Calculated properties

We ran DFT-r2SCAN on an Y₂N(101̄1) slab (space group R3̄m, rhombohedral) (8.9 Å film) and found that its theoretical band gap is 0.0 eV.

We ran HISS on a thin (100)-oriented layer of SrSiAs₂O₈ (about 12 Å thick (on the ordered crystal's own axes)) and found that its IP is 8.3 eV.